With r²SCAN, we obtain for the (100) surface of LaIr2GeP [P4/nmm] (6.2 Å film) a work function of 3.96 eV. Calculations on P substituting for Se (3-fold site) in SrMo6Se8 [R-3] (1 in 16) with HSE06 yield a substitutional energy of 1.22 eV. With HSE06+D3, we obtain for Sb2SSeTe [Cm] a computed electronic band gap of 0.49 eV. Calculations on Re substituting for Nb (Re_Nb) (site 1 of 2) in NbSe2 [P63/mmc] (substitution level 1/12) with HSE06+D3(BJ) (remark: doubtful: a reported test of magnetic order or of stability may not show what is said of it) yield an electronic density of states near the Fermi level (within about 0.4 eV) of 0.446 states/eV per atom. Calculations on a neutral Ge monovacancy (V_Ge) (11-fold site) in Mn12Ge5 [R32] (periodic cell with 34 atoms) with GGA-PBEsol (remark: doubtful) yield an electronic density of states near the Fermi level (within about 0.4 eV) of 1.055 states/eV per atom, an electron spin polarization in an energy window around E_F of 11.41 %, a net magnetic moment of the simulation cell (spin only) of 37.46 μB and a highest spin magnetic moment among all atomic sites of 2.138 μB. With GGA-PBEsol, we obtain for Si substituting for Ge in Cr3Ge [Pm-3n] (1 in 8) an electronic density of states near the Fermi level (within about 0.4 eV) of 0.737 states/eV per atom. Calculations on BiMg4Li4As3 [P-43m] with GGA-PBEsol (remark: doubtful) yield a ⟨ε_∞⟩ of 9.040 and an isotropically averaged refractive index n(λ → ∞) of 3.007. Calculations on HfCs2Br2Cl3I [Fmm2] with HSE06 yield a volume per atom of 38.2 Å³ per atom.